Computed values

Formula  Symmetry  Case  Method  Remark  Result
ZnCoSe2  P-4m2  (101) surface  r2SCAN+rVV10  may be polar  surface energy σ 0.78 J/m²
Y₂Co₅Cu₂ intermetallic  R-3m, No. 166  -  r2SCAN meta-GGA  -  atomic volume 14.5 A^3/atom
RbCdInBi₂ intermetallic  P2/m, No. 10  (11-2) surface  r2SCAN+rVV10  -  surface energy σ 0.36 J/m²
BaRh₂Ge₂As₄  P2₁/c, No. 14  spin polarisation off  r2SCAN meta-GGA  -  density 6.70 g/cm³; cohesive energy Ec 4.09 eV/atom; DOS(EF) 0.363 per eV per atom